RhNb (P2/m)
functional: r2SCAN meta-GGA
average Bader volume of Nb: 13.6 Å3
average Bader volume of Rh: 17.7 Å3

Ga2InPtLa (P4/nmm)
functional: r2SCAN meta-GGA
average Bader volume of La: 22.9 Å3
average Bader volume of Pt: 25.5 Å3
average Bader volume of In: 24.8 Å3
average Bader volume of Ga: 17.3 Å3

AlBaGe (P213)
functional: r2SCAN meta-GGA
average Bader volume of Ba: 29.5 Å3
average Bader volume of Al: 18.9 Å3
average Bader volume of Ge: 38.0 Å3

AlTa2Zr (P4mm)
functional: r2SCAN meta-GGA
average Bader volume of Zr: 16.5 Å3
average Bader volume of Ta: 20.2 Å3
average Bader volume of Al: 17.8 Å3

Au2Pd (I4/mmm)
functional: r2SCAN meta-GGA
average Bader volume of Pd: 15.1 Å3
average Bader volume of Au: 17.4 Å3

CaSc2S4 (Fd-3m)
functional: r2SCAN meta-GGA
average Bader volume of Ca: 15.3 Å3
average Bader volume of Sc: 10.3 Å3
average Bader volume of S: 32.8 Å3

Ni3CuK4F12 (I4/mmm)
functional: r²SCAN+U
average Bader volume of K: 17.2 Å3
average Bader volume of Cu: 8.5 Å3
average Bader volume of Ni: 8.5 Å3
average Bader volume of F: 13.0 Å3

UBa2Li2Se5 (C2/m)
functional: r²SCAN+rVV10
average Bader volume of Li: 3.7 Å3
average Bader volume of Ba: 27.5 Å3
average Bader volume of U: 21.1 Å3
average Bader volume of Se: 37.7 Å3